Computed values

compound & symmetry & case & method & result \\
\hline
Zr3STe5 & P3m1 & Se substituting for Te (site 4 of 5), 1 in 20 & PBE+D3(BJ) & average DOS within approximately ±0.4 eV of the Fermi level 0.315 states/eV per atom \\
Zn3CdS2Se2 & Pm & - & Stillinger-Weber (force field) & volume per atom 23 Å³ per atom \\